First-principles data

amorphous In-Ga-Zn oxide (In:Ga:Zn = 3:2:1), In atom (neighbours O at 2.15, 2.19, 2.21 and 2.24 Å; nearest metal Ga at 3.12 Å; 2.0 Å from the defect) with the most spin in its sphere at an O vacancy holding one H (charge 0; as H on metal; the missing O was bonded to 1 In, 1 Ga and 1 Zn; nearest metals Ga at 1.9 Å, In at 2.0 Å, Zn at 2.3 Å, In at 2.8 Å and Ga at 3.0 Å)
functional: r²SCAN
remark: a learned potential made the glass; it may ionize in a larger cell; this form is never the stable one in HSE06
s-like net spin within the atom's PAW radius: 0.146 electrons
p contribution to the atom's net spin in its projector augmented-wave (PAW) sphere: 0.072 electrons
d-orbital spin population in the atom's PAW sphere: 0.003 electrons

otherwise H-passivated Si(001)-2×1 surface, reaction Cl* + H* → HCl(g) (recombinative desorption) at the two atoms of one dimer (Si-Cl and Ge-H), 2.36 nm² surface cell
functional: rev-vdW-DF2//r²SCAN+rVV10
remark: r2SCAN+rVV10 missed its lab check on barriers; no saddle was found
forward activation energy: 2.38 eV

aqueous equilibrium [Zn(C4H5O6)(H2O)4]⁺ + H2O ⇌ [Zn(C4H4O6)(H2O)5] + H⁺, ligand, in any protonation state: L-tartrate
functional: PBE0-D3(BJ)/SMD//B3LYP-D4 with no outer waters and a literature proton hydration energy
remark: the same calculation in ωB97M-V/SMD missed its lab check; the method's mean absolute error on like measurements is 4.1 log units
pK_a at 25 °C: 2.7

H-adsorbed W(110) (θ = 1.2 H/nm², initially adsorbate-free surface), reaction H(g) → H(surface), 0.85 nm² surface cell
functional: rev-vdW-DF2//r²SCAN+rVV10
remark: r2SCAN+rVV10 missed its lab check
mean ΔE_rxn from zero up to this coverage: -3.14 eV

zinc-blende InP, Au replacing In, q = -2, without phonon-carrier scattering
functional: r²SCAN + T-matrix and Boltzmann transport
remark: this method missed its lab check on dopants that give free carriers; the defect's scattering is probably a little low
concentration of defects at which the phonon thermal conductivity at 300 K falls by 10%: 1.1e+18 per cm³
concentration of defects at which the phonon thermal conductivity at 300 K falls by 50%: 3.3e+19 per cm³

low-density a-InGaZnO4 (ρ = 5.24 g/cm³), O atom (bonded to 1 In, 1 Ga and 1 Zn; 3.20 Å from the defect) at interstitial H (charge -1; as H on metal; nearest metals Ga at 1.6 Å, In at 2.7 Å, Ga at 2.7 Å, Ga at 2.9 Å and Zn at 2.9 Å)
functional: r²SCAN
remark: not checked against measurements; a learned potential made the glass; usually not the lowest form at this charge; without the cell's charged background, about 0.2 eV higher per unit of positive charge; with the core hole its sign may differ
O 1s binding energy shift without final-state effects, relative to the O average in the defect-free film: -0.06 eV
defect-induced initial-state shift in the O 1s binding energy of the same atom: -0.13 eV

diamond-cubic Ge, interstitial P atom, q = +1, without phonon-carrier scattering
functional: r²SCAN + T-matrix and Boltzmann transport
remark: this method missed its lab check on dopants that give free carriers
concentration of defects at which the phonon thermal conductivity at 300 K falls by 10%: 1.7e+18 per cm³
concentration of defects at which the phonon thermal conductivity at 300 K falls by 50%: 3.9e+19 per cm³

Ni vacancy on Ni/Si-terminated δ-Ni2Si(001), without reconstruction, thermodynamically most stable termination
functional: RPBE
remark: the same calculation in r2SCAN missed its lab check on pure metals' adatoms; a lower path may exist; a lower form of the defect may exist; this ideal face wouldn't be stable in equilibrium
migration barrier perpendicular to [010]: 1.48 eV
Q⊥ (E_f + Em) for diffusion perpendicular to [010], stoichiometric crystal at 300 °C: 1.90 eV

a regular O atom near the interface of amorphous Al2O3 on amorphous InGaZnO4, 0.7 Å into the amorphous InGaZnO4 from interface 2, total charge +1, reaction: O-H → H on another O, sought towards the channel's middle
functional: HISS
remark: one path at one site in one model; the products have a lower arrangement; not checked against measurements
reverse reaction barrier: 0.24 eV
reaction energy: 0.08 eV

ordered Hf0.5Zr0.5O2 [Pc], O interstitial, polar orthorhombic phase, Hf and Zr in alternate (001) planes, charge -1, spin 1/2, about C1 symmetry, nucleus: Hf with 7 O at 2.06 to 2.22 Å, 2.07 Å from the atom with the most spin
functional: PBEsol on HSE06 geometries
remark: this charge is never the stable one
integrated spin magnetization in the atom's Voronoi volume: -0.006 electrons

non-crystalline SiO2 with 4.1 surface OH groups per square nanometer, reaction [C6H14Si]H* + RuO4 → [C6H14Si]ORuO2(OH)* at a full inhibitor layer of butyl(dimethylamino)dimethylsilane (bound by SiMe2(nBu)(NMe2) + H* → SiC6H15* + C2H7N; 2.1 per nm²), less one molecule per cell,, 1.45 nm² supercell
functional: optB88-vdW//r²SCAN+rVV10
remark: not checked against measurements; one patch of a glass that a learned potential made; the slab has a lower form
ETS relative to the separated reactants: 0.56 eV
transition-state energy relative to the adsorbed state: 1.14 eV
ΔE_rxn (separated reactants → adsorbed products): -0.91 eV

thermal ALD of Mo on Mo(110) from Mo(CH2CHCH2)Cp(CO)2, then CH3CH(CH3)OH, doses: 10 Pa for 2 s then 100 Pa for 10 s, with 5 s purges
functional: a mean-field microkinetic model on r²SCAN+rVV10//rev-vdW-DF2 (worse than guessing on published processes)
remark: this model missed its lab check; the precursor already loosens a ligand as it lands; the model has no sink for the precursor's carbon, so any that stays limits growth; no growth of Mo, with solid C favoured; that may be false, as this functional puts deposition too far uphill
net Mo loading per cycle at T = 100 °C: 0.00 atoms/nm²
net Mo loading per cycle at T = 200 °C: 0.00 atoms/nm²
net Mo loading per cycle at T = 300 °C: 0.00 atoms/nm²
net Mo loading per cycle at T = 400 °C: 0.00 atoms/nm²